Compound  Space group  Case  Method  Result
C₁₄H₁₂FNO₂  Pc  -  r2SCAN+rVV10  energy above hull 253 meV/atom; cohesive energy 5.11 eV/atom; density 1.46 g/cm³
TlAgB2Br8  R-3  -  r²SCAN  r2SCAN gap without the coupling 3.84 eV
CaPd₄ZnAl₂ intermetallic  R-3m  -  r²SCAN  absorption of a small sphere in water (400 to 700 nm) 33 μm²/μm³; absorption of a small sphere in water (700 to 1350 nm) 4.3 μm²/μm³
TiPtZn₂ intermetallic  F-43m  -  r²SCAN  states at the Fermi level per eV per atom of its element (Ti 3d) 1.06; states at the Fermi level per eV per atom of its element (Pt 5d) 0.16; states at the Fermi level per eV per atom of its element (Zn 3d) 0.011
lithium thallium cobalt oxide (Li₂TlCoO₄)  I-42m  -  r2SCAN+U shifted to the HSE06 gap  refractive index at 589 nm (across c) 2.35; refractive index at 589 nm (along c) 2.23
CuBe2GaS4  I-42m  -  r²SCAN  field gradient Vzz (S) 5.73 ×10²¹ V/m²; field gradient's asymmetry (S) 0.74; quadrupole coupling size (S) 9.62 MHz; highest NQR line (S) 5.23 MHz
Mn6 O12 Sb1  R-3  -  r2SCAN+U  mean Bader charge (Mn) 1.87 e; mean Bader charge (Sb) 3.07 e; mean Bader charge (O) -1.19 e
Ag4 F2 Se1  Fdd2  -  r²SCAN  mean Bader charge (Ag) 0.51 e; mean Bader charge (Se) -0.51 e; mean Bader charge (F) -0.76 e
Ni₅Ir intermetallic  P-62m  -  r²SCAN  reflectance (450 nm) 68 %; reflectance (550 nm) 68 %; reflectance (633 nm) 69 %; reflectance (650 nm) 69 %
hafnium silicide (HfSi₂)  Fddd  -  r²SCAN  absorption of a small sphere in water (400 to 700 nm) 11 μm²/μm³; absorption of a small sphere in water (700 to 1350 nm) 5.8 μm²/μm³
Tb₆Co₂Ga intermetallic  Immm  -  r²SCAN  net moment without 4f moments 0.00 μB per formula unit
As1 I1 Mg2  R-3m  -  r2SCAN+rVV10  distance to the next valence band 0.00 eV
Y₂Cu₁₂Al₅ intermetallic  R-3m  -  r²SCAN  interband ε2 (3 eV) 10; interband ε2 (5 eV) 6.1
Ti₁₂IrIn₃ intermetallic  P4/mmm  Ir-193 Moessbauer spectrometry  r²SCAN  isomer shift against Ir metal (Ir) 2.02 mm/s
Zr₃Ni₈Pt intermetallic  R3m  -  r²SCAN  mean Bader basin volume (Zr) 13.0 Å³; mean Bader basin volume (Ni) 12.5 Å³; mean Bader basin volume (Pt) 19.6 Å³
Ca₇Co₄Sn₁₃ intermetallic  P4/m  -  r²SCAN  states at the Fermi level per eV per atom of its element (Ca 3d) 0.28; states at the Fermi level per eV per atom of its element (Co 3d) 1.00; states at the Fermi level per eV per atom of its element (Sn 5s) 0.042; states at the Fermi level per eV per atom of its element (Sn 5p) 0.32
lanthanum iridium zinc antimonide (La₂Ir₃ZnSb₄)  P-4m2  -  r²SCAN  interband ε2 (3 eV) 13; interband ε2 (5 eV) 8.1
Fe₂WAl intermetallic  Fm-3m  -  r²SCAN  absorption of a small sphere in water (400 to 700 nm) 9.3 μm²/μm³; absorption of a small sphere in water (700 to 1350 nm) 4.1 μm²/μm³
Sr2Al3Sn  R-3m  -  r²SCAN  electrons per atom (filled shells, Al 3p) 2.4; band centre from the Fermi level (filled shells, Al 3p) -2.72 eV; electrons per atom (filled shells, Sn 5s) 1.5; band centre from the Fermi level (filled shells, Sn 5s) -7.25 eV; electrons per atom (filled shells, Sn 5p) 3.3; band centre from the Fermi level (filled shells, Sn 5p) -2.51 eV
Pb3As2Te6  R-3m  -  HSE  calculated band gap 0.6 eV
Ag5SeF4  I4/m  -  r²SCAN  unscreened plasma energy of free electrons 1.90 eV; least unscreened plasma energy over polarisations 1.32 eV; lowest plasmon 1.11 eV; width of clear window above plasmon 0.09 eV; sunlight absorbed by an opaque piece 77 %; daylight through a 10 nm film 80 %
titanium manganese silicide (TiMnSi)  P-62m  -  r²SCAN  calculated band gap 0.0 eV
TiAgIn₂ intermetallic  P4/mmm  -  r²SCAN  nearest neighbours (Ag–In) 2.98 Å; nearest neighbours (Ti–In) 2.98 Å
N1 S1 Sb1  P2₁/c  -  r2SCAN+rVV10  elastic constant (C44) 16.4 GPa; elastic constant (C55) 1.7 GPa; elastic constant (C66) 1.0 GPa; elastic constant (C15) 0.8 GPa; elastic constant (C25) -1.8 GPa; elastic constant (C35) -3.4 GPa